First-principles data

ScAgGa in Amm2 by r2SCAN+rVV10 => density of states within about 0.4 eV of the Fermi level 0.599 states/eV per atom
Au3Al2 in I4/mmm by r²SCAN => density 13.01 g/cm³, mean distance to the nearest neighbour 2.721 Å, lattice constant a 3.430 Å, lattice constant c 14.00 Å, mean distance from the Au site to its 14 nearest neighbours 2.982 Å
CuHgAl4 in P4/mmm by r²SCAN => volume 17.7 Å³ per atom
BaAsF in Cmcm, ε_biax = -1% in the (001) plane by r²SCAN (remark: without LO-TO splitting) => highest zone-center phonon 251 cm⁻¹
1T-ZrTe2 in P-3m1, +1.5% uniaxial strain along [1-100] by HSE06+D3(BJ) (remark: without LO-TO splitting) => highest zone-center phonon 239 cm⁻¹
Sr2CoZnO2Se2 in P3m1, uniaxial strain ε = -1.5% along [11-20] by HSE (remark: not the ground state) => lowest optical phonon at the zone centre (negative if imaginary) 52.86 cm⁻¹
Zr2CO in P4/mmm by LDA (remark: doubtful: it includes the strain energy of another functional's geometry) => energy of mixing from ZrC and ZrO in the Fm-3m structure -127.7 meV/atom
Hg2Cd3S4Se in R3m, +1% biaxial strain in the (0001) plane by GGA-PBEsol => energy relative to the unstrained cell 1.451 meV/atom, mean in-plane stress, positive in tension 0.909 GPa
NaGaO2 in R-3m, ε_biax = +3% in the (0001) plane by PET-OMat-S (machine-learned potential) => lowest optical phonon at the zone centre (negative if imaginary) 150.8 cm⁻¹
AlInO2Cl2 in Pmm2 by vdW-DF3-opt1 (remark: without LO-TO splitting) => highest zone-center phonon 714 cm⁻¹
MgRhCuIn in Pmmm by HISS => volume 15.7 Å³ per atom
BAl3P3As in P3m1 by GGA-PBEsol => volume 18.8 Å³ per atom
Cs5CuSbAs in R3m by r²SCAN => mean electronic relative permittivity 6.350, long-wavelength refractive index (mean over directions) 2.520
Ga5PAsSb3 in R3m, uniaxial strain ∥ [11-20]: +1.5%, transverse dimensions constant by PET-OMat-S (machine-learned potential) (remark: without LO-TO splitting) => highest zone-center phonon 325 cm⁻¹
SrAuIn2Ge in I4mm by optB88-vdW (remark: doubtful: it includes the strain energy of another functional's geometry) => formation energy -0.47 eV per atom
V3Pd6ZnCd2 in Cmmm by r²SCAN (remark: doubtful: the cells may be in different spin or electronic states, so their differences needn't come from the stated change) => density 9.844 g/cm³, mean distance to the nearest neighbour 2.707 Å, lattice constant a 4.009 Å, lattice constant b 12.06 Å, lattice constant c 7.544 Å, mean distance from Zn to its 12 nearest neighbours 2.814 Å
Cs2TaNbO6 in Amm2 by MACE-MPA-0+D3(BJ) (machine-learned potential) => formation energy -2.56 eV per atom
rock-salt CdSe, ε_biax = +2.4% in the (110) plane by vdW-DF-cx (remark: without LO-TO splitting) => highest zone-center phonon 107 cm⁻¹; vs experimental value: unstrained CdSe (wurtzite, P63mc): zone-centre TO phonon = 166 cm⁻¹ (single crystal, A1)
In6AlP7 in I-4m2 by r²SCAN => electron effective mass 0.10 electron masses
Hg7Sn in Fm-3m by r²SCAN => formation energy 0.07 eV per atom
CuGa3As2Se2 in P-4m2 by HSE => theoretical band gap 1.01 eV
Ta2AuMg in P4/mmm by GGA-PBEsol => volume 17.8 Å³ per atom
Ca3NF3 in Pm-3m by r²SCAN => lattice constant a 4.792 Å, density 2.886 g/cm³, mean distance to the nearest neighbour 2.396 Å
BeZn3Te4 in P3m1 by GGA-PBEsol (remark: without LO-TO splitting) => highest zone-center phonon 461 cm⁻¹